Compound; Symmetry; Functional; C44 [GPa]; C55 [GPa]; C66 [GPa]; C15 [GPa]; C25 [GPa]; C35 [GPa]
Y4Ni3Pt; Pm, No. 6; r²SCAN; 27.3; 30.0; 38.1; -3.7; 0.9; -0.5